DFT results

According to PBE, In5P2AsSb2 (space group Cm) (remark: doubtful: it includes the strain energy of another functional's geometry) has an energy of formation of -0.16 eV/atom.
According to MACE-MPA-0 (machine-learned potential), Cd2HgTe3 (space group C222) has an energy of formation of -0.39 eV/atom.
According to PBEsol, Pb3Si2C3 (space group Pm) has an energy of formation of 0.84 eV/atom.
According to PBE, Sc4YAl2N7 (space group R3m) has an energy of formation of -1.58 eV/atom.
According to PBEsol, MnFePd3Ni3 (space group Pmmm) has an energy of formation of -0.09 eV/atom.
At the PBEsol level, Mn4S2TeSe (space group P-6m2) (remark: not the ground state; doubtful) shows an energy of formation of -0.28 eV/atom.
At the r2SCAN level, TiTaSiGe (space group Pmmm) shows an energy of formation of -0.33 eV/atom.
Experimentally, CaF2 (fluorite, Fm-3m) has a formation enthalpy of -1219.6 kJ/mol (298.15 K). At the r2SCAN level, CaF2 (space group P42/mnm) shows an energy of formation of -4.17 eV/atom.
According to PBEsol, PbNbO3 (space group Pm-3m) has an energy of formation of -2.03 eV/atom.
According to PBE, In4BP3As2 (space group R3m) has an energy of formation of 0.04 eV/atom.
At the PBE level, BaEu3O4 (space group Pm-3m) shows an energy of formation of -2.65 eV/atom.
According to PBE, Tl4GaAlSb6 (space group Pm) has an energy of formation of 0.06 eV/atom.
According to r2SCAN, SnSi4C5 (space group R3m) (remark: doubtful: it includes the strain energy of another functional's geometry) has an energy of formation of -0.02 eV/atom.
According to PET-MAD-S 1.6 (machine-learned potential), ordered CsCl0.8I0.2 (space group P4/mmm) has an energy of formation of -2.09 eV/atom.
At the PET-MAD-S 1.6 (machine-learned potential) level, ordered Sb1.5As3.5Ga2 (space group R3m) (remark: doubtful: the cells may differ in a second way, such as a distortion that only some of them made, so their differences needn't come from the stated change) shows an energy of formation of -0.17 eV/atom.
Experiment gives ZnSe (zincblende, F-43m) a formation enthalpy of -163.2 kJ/mol (300 K). According to PET-OMat-S+D3(BJ) (machine-learned potential), ZnSe (space group P4/nmm) has an energy of formation of -0.50 eV/atom.
According to PBE, Fe5NiO8 (space group F-43m) has an energy of formation of -1.16 eV/atom.
At the PET-OMat-S+D3(BJ) (machine-learned potential) level, CuAsCl4 (space group C2/m) shows an energy of formation of -0.72 eV/atom.
According to PBE, SnMoS2Se2 (space group P3m1) (remark: doubtful: it includes the strain energy of another functional's geometry) has an energy of formation of -0.30 eV/atom.
At the r2SCAN level, CSi5 (space group Amm2) shows an energy of formation of 0.30 eV/atom.
According to r2SCAN, KScZr2O6 (space group Pmm2) has an energy of formation of -3.30 eV/atom.
As measured, SnSe2 (P-3m1) has a formation enthalpy of -124.7 kJ/mol, or -0.4308 eV/atom (298 K). According to PBE+D3, 1T-SnSe2 (space group P-3m1) (remark: doubtful: it includes the strain energy of another functional's geometry) has an energy of formation of -0.36 eV/atom.
At the PBE level, a 2D sheet of BP shows an energy of formation of -0.05 eV/atom.
At the PET-OMat-S (machine-learned potential) level, In2Ga2NAs3 (space group R3m) shows an energy of formation of -0.13 eV/atom.
In experiments on SnS2 (P-3m1), the formation enthalpy is -167 kJ/mol (298 K). At the MACE-MPA-0+D3(BJ) (machine-learned potential) level, SnS2 (space group I-42d) shows an energy of formation of -0.43 eV/atom.
According to RPBE, ordered CdSe0.5Te0.5 (space group P3m1) has an energy of formation of -0.55 eV/atom.
At the PBE level, ZrP2 (space group Pnma) (remark: doubtful: it includes the strain energy of another functional's geometry) shows an energy of formation of -1.00 eV/atom.
According to SevenNet-l3i5 (machine-learned potential), Pb3Si5 (space group C222) has an energy of formation of 0.33 eV/atom.
According to MACE-MPA-0 (machine-learned potential), Sr2PtSO6 (space group I4/m) has an energy of formation of -1.60 eV/atom.
According to PBE, Ca2Cr2Rh3C4 (space group Fmmm) has an energy of formation of -0.08 eV/atom.
At the revPBE level, Pb2TiSnO6 (space group P4/mmm) (remark: doubtful: it includes the strain energy of another functional's geometry) shows an energy of formation of -1.62 eV/atom.
Experimentally, NiAs (P63/mmc) has a formation enthalpy of -72 kJ/mol, or -0.373 eV/atom (hexagonal, 298 K). According to PBE, niccolite (NiAs) (initial space group P63/mmc) has an energy of formation of -0.29 eV/atom.